the gas-phase ligand exchange WOF4 + Al(N(CH3)2)3 → WO(N(CH3)2)F3 + Al(N(CH3)2)2F | collision theory for hard spheres 5 Å across (remark: not checked against measurements; no saddle was found, and the real rate may be far lower; the pair may be trapped as a complex) | log10 of an upper limit on the rate constant (cm³ molecule⁻¹ s⁻¹) at 100 °C in the high-pressure limit -9.7 | log10 of an upper limit on the rate constant (cm³ molecule⁻¹ s⁻¹) at 200 °C in the high-pressure limit -9.6 | log10 of an upper limit on the rate constant (cm³ molecule⁻¹ s⁻¹) at 300 °C in the high-pressure limit -9.6 | log10 of an upper limit on the rate constant (cm³ molecule⁻¹ s⁻¹) at 400 °C in the high-pressure limit -9.5
the gas-phase protolysis Hf(NH2)2Cl2 + NH3 → Hf(NH2)3Cl + HCl | collision-limit rate theory on PW6B95-D3(BJ)//ωB97X-D3(BJ) (remark: the same calculation in ωB97M-V missed its lab check on rates; no saddle was found, and the real rate may be far lower) | log10 of an upper limit on the rate constant (cm³ molecule⁻¹ s⁻¹) at 100 °C in the high-pressure limit -23.2 | log10 of an upper limit on the rate constant (cm³ molecule⁻¹ s⁻¹) at 200 °C in the high-pressure limit -20.2 | log10 of an upper limit on the rate constant (cm³ molecule⁻¹ s⁻¹) at 300 °C in the high-pressure limit -18.3 | log10 of an upper limit on the rate constant (cm³ molecule⁻¹ s⁻¹) at 400 °C in the high-pressure limit -16.8
protolytic elimination of HCl from SnCl2 + H2O2 to form Sn(OOH)Cl in the gas phase | collision-limit rate theory on PBE0-D3(BJ)//ωB97X-D3(BJ) (remark: the same calculation in ωB97M-V missed its lab check on rates; no saddle was found, and the real rate may be far lower; a second search found a slower path, over a saddle) | log10 of an upper limit on the rate constant (cm³ molecule⁻¹ s⁻¹) at 100 °C in the high-pressure limit -18.1 | log10 of an upper limit on the rate constant (cm³ molecule⁻¹ s⁻¹) at 200 °C in the high-pressure limit -16.4 | log10 of an upper limit on the rate constant (cm³ molecule⁻¹ s⁻¹) at 300 °C in the high-pressure limit -15.3 | log10 of an upper limit on the rate constant (cm³ molecule⁻¹ s⁻¹) at 400 °C in the high-pressure limit -14.4
the gas-phase ligand exchange HfH3F + AlH3 → HfH4 + AlH2F | collision-limit rate theory on PBE0-D3(BJ)//ωB97X-D3(BJ) (remark: not checked against measurements; no saddle was found, and the real rate may be far lower; the pair may be trapped as a complex) | log10 of an upper limit on the rate constant (cm³ molecule⁻¹ s⁻¹) at 100 °C in the high-pressure limit -19.0 | log10 of an upper limit on the rate constant (cm³ molecule⁻¹ s⁻¹) at 200 °C in the high-pressure limit -16.9 | log10 of an upper limit on the rate constant (cm³ molecule⁻¹ s⁻¹) at 300 °C in the high-pressure limit -15.6 | log10 of an upper limit on the rate constant (cm³ molecule⁻¹ s⁻¹) at 400 °C in the high-pressure limit -14.6
protolytic elimination of HCl from ZrH2Cl2 + H2 to form ZrH3Cl in the gas phase | collision-limit rate theory on PW6B95-D3(BJ)//ωB97X-D3(BJ) (remark: the same calculation in ωB97M-V missed its lab check on rates; no saddle was found, and the real rate may be far lower) | log10 of an upper limit on the rate constant (cm³ molecule⁻¹ s⁻¹) at 100 °C in the high-pressure limit -37.8 | log10 of an upper limit on the rate constant (cm³ molecule⁻¹ s⁻¹) at 200 °C in the high-pressure limit -31.6 | log10 of an upper limit on the rate constant (cm³ molecule⁻¹ s⁻¹) at 300 °C in the high-pressure limit -27.5 | log10 of an upper limit on the rate constant (cm³ molecule⁻¹ s⁻¹) at 400 °C in the high-pressure limit -24.6
bimolecular gas-phase exchange TaH3Cl2 + BH3 → TaH4Cl + BH2Cl | collision-limit rate theory on PBE0-D3(BJ)//ωB97X-D3(BJ) (remark: not checked against measurements; no saddle was found, and the real rate may be far lower; the pair may be trapped as a complex) | log10 of an upper limit on the rate constant (cm³ molecule⁻¹ s⁻¹) at 100 °C in the high-pressure limit -23.5 | log10 of an upper limit on the rate constant (cm³ molecule⁻¹ s⁻¹) at 200 °C in the high-pressure limit -20.2 | log10 of an upper limit on the rate constant (cm³ molecule⁻¹ s⁻¹) at 300 °C in the high-pressure limit -18.1 | log10 of an upper limit on the rate constant (cm³ molecule⁻¹ s⁻¹) at 400 °C in the high-pressure limit -16.6
bimolecular gas-phase exchange TaH3F2 + AlH3 → TaH4F + AlH2F | collision-limit rate theory on PW6B95-D3(BJ)//ωB97X-D3(BJ) (remark: not checked against measurements; no saddle was found, and the real rate may be far lower; the pair may be trapped as a complex) | log10 of an upper limit on the rate constant (cm³ molecule⁻¹ s⁻¹) at 100 °C in the high-pressure limit -14.3 | log10 of an upper limit on the rate constant (cm³ molecule⁻¹ s⁻¹) at 200 °C in the high-pressure limit -12.9 | log10 of an upper limit on the rate constant (cm³ molecule⁻¹ s⁻¹) at 300 °C in the high-pressure limit -12.0 | log10 of an upper limit on the rate constant (cm³ molecule⁻¹ s⁻¹) at 400 °C in the high-pressure limit -11.3
the gas-phase protolysis Cu(P(CH3)3)(acac) + CH3OH → Cu(P(CH3)3)(CH3O) + Hacac, Hacac: acetylacetone (enol), acac: acetylacetonate | collision-limit rate theory on r2SCAN-D4//ωB97X-D3(BJ) (remark: the same calculation in ωB97M-V missed its lab check on rates; no saddle was found, and the real rate may be far lower) | log10 of an upper limit on the rate constant (cm³ molecule⁻¹ s⁻¹) at 100 °C in the high-pressure limit -19.5 | log10 of an upper limit on the rate constant (cm³ molecule⁻¹ s⁻¹) at 200 °C in the high-pressure limit -17.1 | log10 of an upper limit on the rate constant (cm³ molecule⁻¹ s⁻¹) at 300 °C in the high-pressure limit -15.5 | log10 of an upper limit on the rate constant (cm³ molecule⁻¹ s⁻¹) at 400 °C in the high-pressure limit -14.4